First-principles data

Compound & Case & Method & Remark & Tensile (+) or compressive (−) surface stress along the cell's 5.81 Å axis [N/m] & Surface stress f$_⊥$ (perpendicular to the 5.81 Å cell edge, positive for tension) [N/m] & Absolute shear surface stress along the 5.81 Å lattice vector [N/m] \\
\hline
freestanding (001)-oriented film of θ-phase Al$_2$O$_3$ (C2/m, 6 cation layers thick) & indexed on a 11.8 × 2.9 × 5.6 Å cell, 2×1 cell, with 3 HF taken up on each face per 34 Å² cell & r2SCAN+rVV10 & not checked against measurements & -0.49 & -0.01 & 0.01 \\